diamond cubic Si [Fd-3m], C on Si's site next to Pt on Si's site, charge -1, spin 1/2, about Cs symmetry, nucleus: Si with 4 Si at 2.35 to 2.37 Å, 3.8 Å from the atom with the most spin, mean of 2 alike by r2SCAN on HSE06 geometries => local spin population from Voronoi analysis 0.036 electrons